Simulation summary

* Fe₂Pd₇ in P3̄1m, trigonal, (21̄1̄1) surface: r2SCAN surface energy 1.51 J/m²
* MoIrB in Pnma, orthorhombic, (011) surface: r2SCAN surface energy 2.55 J/m²
* Ti₃Mo₂Ru₂ in R3̄m, rhombohedral, (011̄8) surface: r2SCAN surface energy 3.08 J/m²
* SrCdB2O5 in P21/c, (100) surface: r2SCAN surface energy 0.52 J/m²